DFT results

* Nb3Se2 in No. 139: r²SCAN+D3(BJ) volume 19.2 Å³ per atom
* Ba2MgBi2 in No. 72: HSE volume 39.7 Å³ per atom
* Hf2SnSe6 in No. 12: rVV10 volume 26.5 Å³ per atom
* Sc3BiSe6 in No. 11: GGA-PBEsol volume 23.3 Å³ per atom
* TlO3Cl in No. 160: GGA-PBEsol volume 16.8 Å³ per atom
* CoNi2Si6 in No. 12: MACE-MPA-0 (machine-learned potential) volume 13.3 Å³ per atom
* LaAuAs in No. 194: r²SCAN volume 23.9 Å³ per atom
* In4AlN5 in No. 119: HSE volume 14.3 Å³ per atom